## Al1 Mg1 Sb1 Te4 (I-4, No. 82)
GGA-PBEsol results
remark: doubtful: the cell is unstable against strain in DFT
elastic stiffness constant C11: 36.85 GPa
elastic stiffness constant C12: 23.87 GPa
elastic stiffness constant C13: 15.52 GPa
elastic stiffness constant C33: 27.06 GPa
elastic stiffness constant C44: -1.86 GPa

## C1 Se1 (P213, No. 198)
HSE06+D3 results
elastic stiffness constant C11: 2.95 GPa
elastic stiffness constant C12: 3.62 GPa
elastic stiffness constant C44: 1.50 GPa

## Cu3 Nb4 (I4/mmm, No. 139)
PET-OMAD-S (machine-learned potential) results
elastic stiffness constant C11: 238.2 GPa
elastic stiffness constant C12: 117.7 GPa
elastic stiffness constant C13: 131.4 GPa
elastic stiffness constant C33: 222.8 GPa
elastic stiffness constant C44: 69.16 GPa

## Mg1 Pb3 Se4 (P-43m, No. 215)
PET-OMAD-S (machine-learned potential) results
remark: doubtful: the cell is unstable against strain in DFT
elastic stiffness constant C11: 37.87 GPa
elastic stiffness constant C12: 35.72 GPa
elastic stiffness constant C44: -9.13 GPa

## Au1 Ge1 Zn2 (P4/mmm, No. 123)
PET-OMAD-S (machine-learned potential) results
remark: doubtful: the cell is unstable against strain in DFT
elastic stiffness constant C11: 87.20 GPa
elastic stiffness constant C12: 101.9 GPa
elastic stiffness constant C13: 86.53 GPa
elastic stiffness constant C33: 167.7 GPa
elastic stiffness constant C44: 19.35 GPa

## Bi2S2Te (I4/mmm)
GGA-PBEsol results
remark: doubtful: the cell is unstable against strain in DFT
elastic stiffness constant C11: 66.39 GPa
elastic stiffness constant C12: 67.32 GPa
elastic stiffness constant C13: 32.75 GPa
elastic stiffness constant C33: 74.42 GPa
elastic stiffness constant C44: -189.7 GPa

## In4 Ni7 Pd1 (P-6m2, No. 187)
MACE-MPA-0 (machine-learned potential) results
elastic stiffness constant C11: 166.0 GPa
elastic stiffness constant C12: 189.0 GPa
elastic stiffness constant C13: 52.25 GPa
elastic stiffness constant C33: 255.7 GPa
elastic stiffness constant C44: 12.92 GPa

## Al1 Hf1 Ir2 (Fm-3m, No. 225)
GGA-PBEsol results
remark: doubtful: the cell is unstable against strain in DFT
elastic stiffness constant C11: 100.6 GPa
elastic stiffness constant C12: 298.7 GPa
elastic stiffness constant C44: 88.46 GPa